Simulation summary

formula	symmetry	system	functional	result
HfZr4CN4	R-3m, rhombohedral	(11-20) biaxial strain, ε = +1%	DFT (LDA)	mean density of states in a window of roughly ±0.2 eV centred on EF 0.303 states/eV per atom; strain energy per atom 3.799 meV atom⁻¹; mean biaxial stress (tension positive) 5.323 GPa
Mg2YPO2	I4/mmm, tetragonal	lattice parameters set to Mg2ScPO2 values	DFT (LDA)	mean density of states in a window of roughly ±0.2 eV centred on EF 0.020 states/eV per atom